Formula & Space group & System & Theory & Stress under hydrostatic tension at 12% mean linear strain [GPa] & Stress under hydrostatic tension at 14% mean linear strain [GPa] & Stress under hydrostatic tension at 16% mean linear strain [GPa] & Stress under hydrostatic tension at 18% mean linear strain [GPa] & Stress under hydrostatic tension at 20% mean linear strain [GPa] \\
\hline
NbAl$_3$ intermetallic & I4/mmm & D0_22 structure, under negative hydrostatic pressure & r²SCAN & 22.7 & 23.3 & 23.4 & 23.1 & 22.5 \\